Simulation summary

compound, case, functional, remark, "ΔE_rxn for passivation at E_F = (E_C + E_V)/2 of In0.5Ga0.5As (molecular O2 reservoir, negative = exothermic) [eV]", "passivation reaction energy (negative if exothermic) from H2O, releasing H2 (Fermi level at mid-gap of In0.5Ga0.5As) [eV]"
"As dangling bond (backed by one Al, one Ga and one In) with added O near the interface of Al2O3 on As-terminated In0.5Ga0.5As(001)", "In0.5Ga0.5As side of interface 2 with Al2O3 (lower In0.5Ga0.5As(001) face, As-terminated), distance 0.8 Å", HISS, "one site in one model; the defect moves or rebonds away from this site; the site was built around H, so may be tight; a lower structure may be missing; the passivant also bonds to other atoms; not checked against measurements", -3.50, -0.75